{"formula": "otherwise Cl-terminated Si(001)-(2×1)", "case": "reaction Ga(C2H5)3(g) → Ga(C2H5)2* + C2H5* (dissociative adsorption) at the two atoms of one dimer (bare Si and bare Si), in-plane supercell area 2.36 nm²", "xc": "r²SCAN+rVV10", "remark": "this method missed its lab check on barriers; no saddle was found", "activation barrier (from the start of the path) [eV]": 0.00}
{"formula": "monoclinic HfO2", "sg": "P2_1/c, no. 14", "case": "nearest-neighbor F_{i}–H_{i} pair, charge -1, spin 1/2, about C1 symmetry, nucleus: Hf with 7 O at 2.04 to 2.25 Å, 3.52 Å from the atom with the most spin", "xc": "HSE06", "remark": "this charge is never the stable one", "net spin on the atom (in its Voronoi cell) [electrons]": 0.013, "net d spin on the atom (in its PAW sphere) [electrons]": 0.012}
{"formula": "wurtzite AlN", "case": "Li_{i}, +1 charge state, excluding phonon scattering by free carriers, isotropic average", "xc": "PBEsol (partly with r²SCAN force constants) + T-matrix and Boltzmann transport", "remark": "the same calculation in r2SCAN missed its lab check on dopants that give free carriers; the defect's scattering is probably a little low", "threshold defect concentration (lowering the lattice thermal conductivity at 300 K by 10%) [cm⁻³]": 1.9e+19, "threshold defect concentration (lowering the lattice thermal conductivity at 300 K by 50%) [cm⁻³]": 3.3e+20}
{"formula": "amorphous SiO2 with 4.1×10¹⁴ OH/cm²", "case": "bis(ethylcyclopentadienyl)ruthenium adsorbed on a full inhibitor layer of butanoic acid (bound by nPrCOOH + OH* → C4H7O2* + H2O; 3.4 per nm²), in-plane cell area 1.45 nm²", "xc": "transition-state theory on optB88-vdW//r²SCAN+rVV10", "remark": "not checked against measurements; one patch of a glass that a learned potential made; the slab has a lower form; with estimated vibrations", "Arrhenius activation energy of molecular desorption (250 °C) [eV]": 1.05, "log10 of the rate constant of molecular desorption in s⁻¹ (150 °C)": 5.7, "log10 of the rate constant of molecular desorption in s⁻¹ (250 °C)": 8.1, "log10 of the rate constant of molecular desorption in s⁻¹ (350 °C)": 9.7}
{"formula": "one Cu adatom on Cu(100) with substitutional Mo at x = 0.25 in the first atomic layer", "xc": "RPBE", "remark": "not checked against measurements; the added element's arrangement is assumed", "hopping diffusion barrier in the easiest direction [eV]": 0.421, "barrier for exchange with a surface atom [eV]": 0.695}
{"formula": "N-vacancy defect near the interface of pseudomorphically strained Al0.25Ga0.75N on GaN(0001)", "case": "1.0 Å into the Al0.25Ga0.75N from interface 1, the Ga face, (0001), of GaN against Al0.25Ga0.75N, at a site bonded to 4 Ga, Fermi level at the VBM of GaN, against N2 molecules", "xc": "HSE06", "remark": "one site in one model; not checked against measurements", "formation energy (charge +3) [eV]": 0.08, "formation energy (charge +2) [eV]": 0.60, "formation energy (charge +1) [eV]": 1.02, "formation energy (charge 0) [eV]": 4.16, "formation energy (charge -1) [eV]": 7.36}
{"formula": "solid Ca(tmeda)(C2H12B2N)2 (C2H12B2N has SMILES [BH3-][N+]([BH3-])(C)C)", "case": "molecular crystal, space group P21/c, Z = 4 in the primitive cell", "xc": "PBE0-D4//rev-vdW-DF2", "remark": "the same calculation in rev-vdW-DF2 missed its lab check on differences between like compounds", "static sublimation energy (no vibrations) [kJ/mol]": 106.3, "sublimation enthalpy at 298 K (estimated as the static energy minus 2RT) [kJ/mol]": 101.3, "D4 dispersion part of the static sublimation energy [kJ/mol]": 105.0}
{"formula": "unsupported 8-cation-layer ZrO2 (011) slab cleaved from the monoclinic P21/c phase", "case": "H2O adsorbed on both faces, 2 per 38 Å² on each", "xc": "r²SCAN+rVV10", "remark": "not checked against measurements", "mean cation Bader charge in cation layer 1 (counted from the surface, mean of both faces) [e]": 2.68, "mean cation Bader charge in cation layer 2 (counted from the surface, mean of both faces) [e]": 2.68, "mean cation Bader charge in cation layer 3 (counted from the surface, mean of both faces) [e]": 2.67, "mean cation Bader charge in cation layer 4 (counted from the surface, mean of both faces) [e]": 2.67}